At the r²SCAN+rVV10//rev-vdW-DF2 level, Al(N(CH3)2)(dmap) adsorbed on Al-terminated Ni2Al3(10-11) (dmap: 1-dimethylamino-2-propoxide) (remark: the same calculation in rev-vdW-DF2 missed its lab check) shows a formation energy (against Al(s), CH4(g), H2O(g), NH3(g) and H2(g)) of 3.10 eV. At the transition-state theory on r²SCAN+rVV10 level, one He atom on isolated single-sheet h-BN with a divacancy defect (remark: not checked against measurements; rough, by a factor of ten or more; no tunnelling) shows a log10 of the rate of crossing the barrier through the sheet in s⁻¹ (per opening, from the gas at 1 bar, 25 °C) of -19.1, a log10 of the prefactor for crossing the barrier through the sheet in s⁻¹ (per opening, from the gas at 1 bar, 25 °C) of 6.1, a log10 of the rate of crossing the barrier through the sheet in s⁻¹ (per opening, from the gas at 1 bar, 400 °C) of -4.7 and a log10 of the prefactor for crossing the barrier through the sheet in s⁻¹ (per opening, from the gas at 1 bar, 400 °C) of 6.5. At the DFT (r2SCAN) level, a pair made of a germanium-for-yttrium substitution and hydrogen at an interstitial site in cubic Y2O3 (Ia-3) (charge 0, C1 symmetry, atom: the defect's H, with 1 O and 2 Y as neighbours) shows an on-site force constant (stiffest axis, with all other atoms held) of 30.3 eV/Å², an on-site force constant (middle axis, with all other atoms held) of 2.87 eV/Å², an on-site force constant (softest axis, with all other atoms held) of 1.93 eV/Å² and a harmonic zero-point energy with H less that with D of 79 meV. At the PBEsol ΔSCF on r²SCAN+rVV10 geometries level, an N atom (bonded to 2 C and Hf; one of 2 alike) of intact adsorbed Hf(NMe2)4 on uncovered (111) face of In2O3 in its bixbyite form (areal coverage of 0.56 per square nanometer) (remark: its lab check passed, but had no case like this) shows a core-level N 1s binding energy (from the vacuum level of the adsorbate-free surface, calibrated to one measured line) of 403.10 eV. At the r²SCAN+rVV10 level, a surface Hf atom (bonded to 6 O, and to O of the adsorbate; 1.6 Å below the adsorbate-free surface's top heavy atom) beside the adsorbed product of the step O-Zr(C5H5)(NMe2)2* + H2O → O-Zr(C5H5)(NMe2)(OH)* + HNMe2 (earlier: ZrCp(NMe2)3 binds at O-H and loses NMe2 as HNMe2) on hydroxylated monoclinic HfO2(-111), with 2.3 terminal OH and 2.3 bridging OH per nm² (coverage 0.76 per nm²) (remark: the product may have lower forms) shows a shortest bond length Hf-O of 2.02 Å, a longest bond length Hf-O of 2.25 Å and a bond length Hf-O (to the adsorbate) of 2.16 Å. According to r²SCAN+rVV10, RP Ca5Sn4O13 (fully relaxed) (remark: not checked against measurements) has an energy relative to 4 perovskite CaSnO3 + 1 rock-salt CaO of 169.1 meV per formula unit. At the DD-r²SCAN level, Os on Ti's site in rutile TiO2 (P42/mnm) (net spin 2 μB at charge 0 and 1 μB at charge -1) (remark: depends on the cell's size; such values missed their lab check) shows a vertical emission energy if radiative (electron capture at charge 0) of 0.10 eV and a vertical photoionization energy (electron release from charge -1) of 1.30 eV. At the HISS level, defect complex V_O + 2 F near the heterointerface of an amorphous La2O3 film on amorphous HfO2 (within non-crystalline HfO2, 0.5 Å from interface no. 1) (remark: one site in one model; a lower structure may be missing; includes a wider rearrangement of the stack; its depth differs with its charge; not checked against measurements) shows a binding energy (positive if bound) relative to 2 free F atoms (charge +2 before and after) of 8.65 eV and a binding energy (positive if bound) relative to 2 free F atoms (Fermi level at the VBM of amorphous La2O3) of 10.65 eV. According to r²SCAN-D4//ωB97X-D3(BJ), the gas-phase abstraction Ir(acac)3 + OH → Ir(CH3C(O)CHC(CH2)O)(acac)2 + H2O (acac: acetylacetonate) (remark: the same calculation in ωB97M-V missed its lab check on activation energies) has an activation enthalpy at 298 K (from separated reactants, doublet path) of -40.5 kJ/mol. According to DFT (r2SCAN), an extra F atom in amorphous Ta75Si25 (in one cell, at the most stable site, with nearby atoms Ta 2.06, Ta 2.18, Ta 2.21, Ta 2.25 Å away) (remark: a most stable site has a host atom moved to another place, and a lower one may have been missed; a learned potential made the glass) has a Bader charge of F of -0.83 e, a rough partial volume of F of 9.9 Å³ and a largest displacement of a host atom (one of Si) of 4.60 Å. At the DFT (r2SCAN) level, zinc blende Al0.67Sc0.33N with As on 4.17% of the anion sites (fully relaxed, single Al32Sc16N46As2 SQS) (remark: not checked against measurements) shows a lattice constant a of 4.587 Å. According to rev-vdW-DF2, the reaction 3 WOF4(g) + 3/2 CH3CH2I(g) → W(s) + 2 WF6(g) + 3 CO(g) + 3 H2(g) + 3/2 HI(g) (remark: this method missed its lab check, putting depositions too far uphill) has an electronic reaction energy of 7.13 eV, a reaction free energy with each gas at 1 bar (200 °C) of 3.29 eV, a reaction free energy with each gas at 1 bar (300 °C) of 2.67 eV and a reaction free energy with each gas at 1 bar (400 °C) of 2.04 eV. According to optB88-vdW//rev-vdW-DF2, the reaction Ni(tmeda)Cl* → NiCl* + tmeda* on Ni(111) (tmeda: tetramethylethylenediamine) (remark: this method puts whole depositions too far uphill) has a reaction energy (each species adsorbed separately) of 0.79 eV. At the hybrid DFT (HSE06) level, an O vacancy with 2 of its neighboring O swapped for 2 N, near the a-Al2O3/a-InGaZnO4 interface (within non-crystalline Al2O3, 5.1 Å from interface no. 1) (remark: one site in one model; the defect moves or rebonds away from this site; this method missed its lab check) shows an isotropic N-14 hyperfine coupling of the atom with the most spin (charge state +5) of 37.6 MHz. According to hybrid DFT (HSE06), a bromine-for-phosphorus substitution in zinc-blende BP (remark: a further charge may be stable) has a highest stable charge of 2 e and a lowest stable charge of 0.00 e. At the r²SCAN+rVV10 level, the reaction Si-N + HCl → Si-Cl + H-N of one molecule with one Si-N bond in Si4O5N2 with an amorphous structure (at one 1.84 Å bond picked for a low product, with the attacked Si bonded to 3 O and 1 N, and the leaving N to 3 Si at angles of 110° and 142° to the bond, in the product) (remark: a learned potential made the glass) shows a Bader charge of the attacked Si of 3.19 e, a Bader charge of the leaving N of -1.98 e, a Bader charge of the molecule's Cl of -0.77 e and a Bader charge of the transferred H of 0.44 e. According to RPBE//rev-vdW-DF2, the reaction CH2CHCH2* + O* → CH2CHCH* + OH* on Ir(100) (remark: not checked against measurements) has a reaction energy (each species adsorbed separately) of -0.28 eV. At the DFT (r2SCAN) level, RuO2 (P42/mnm) (rutile-type structure, in tension along [110], other stresses relaxed) (remark: this method missed its lab check; run without spin, though a magnetic state lies lower at the highest stress; in r2SCAN an instability sets in before the peak) shows a ratio of the ideal strength to the Young's modulus of 0.061. At the DFT (PBEsol) level, CaTiO3 (perovskite, 8 f.u. cell, 4 La in place of Ca, 4 Sc in place of Ti) (one special quasirandom structure, stress-free, space group P1, pseudo-cubic axes ordered a ≤ b ≤ c) (remark: not checked against measurements; the perovskite cell's tilts and polarity may come from its cation order; includes local shifts around the defects) shows a mean polar displacement of Ti along a of 0.037 Å, a mean polar displacement of Ti along b of 0.055 Å and a mean polar displacement of Ti along c of 0.024 Å. According to harmonic transition-state theory on optB88-vdW//rev-vdW-DF2, the reaction WOCl4* → WOCl3* + Cl* on Si-terminated tetragonal WSi2(112) precovered with 4.8 CH3 per nm² (1.24 nm² cell) (remark: the same calculation in rev-vdW-DF2 missed its lab check on clean surfaces' barriers; the surface itself rearranges; the layer rearranges into a higher form than its reference, and a lower one may exist; DFT didn't follow the whole path; may be too fast, as any rise to the separated fragments isn't counted) has a log10 of the reaction probability per collision from the gas (300 °C, if the layer doesn't block it) of -9.6. At the optB88-vdW on rev-vdW-DF2 geometries level, an ordered monolayer of the carboxylic acid C12H22O2 (R-COOH → RCOO* + ½ H2, R = undec-10-enyl) on bare Al(111) surface (surface density 3.63 molecules per nm², 1 in each cell) (remark: not checked against measurements; noisy by about 0.05 eV) shows a work function of the uncoated surface of 4.23 eV. At the RPBE level, Ti diffusion along the Σ11 (113)[1-10] symmetric tilt grain boundary in bcc Mo (remark: the same calculation in r2SCAN missed its lab check) shows a migration barrier of the Ti interstitial or interstitialcy (along [1-10]) of 1.34 eV and a migration barrier of the Ti interstitial or interstitialcy (along [33-2]) of 1.57 eV. According to hybrid DFT (HSE06), interstitial O near the interface of Al2O3 on GaN(0001) (5.1 Å into the amorphous Al2O3 from interface 2, the N face, (000-1), of GaN against Al2O3, bonded to 2 Al + 1 O at charge 0, bonded to 3 Al at charge -2) (remark: one site in one model; a metastable level; the defect moves or rebonds away from this site; its depth differs with its charge; this method missed its lab check; includes rebonding) has a mass-weighted displacement ΔQ between the charge states (0/-1) of 3.3 amu^½ Å. According to optB88-vdW//rev-vdW-DF2, the surface reaction SiH2I2_ad → SiHI2_ad + H_ad on Si-terminated NiSi2(111) in the presence of 6.1 coadsorbed I per nm² (periodic surface cell of 1.15 square nanometres) (remark: not checked against measurements) has a reaction energy (each species adsorbed separately) of 0.20 eV.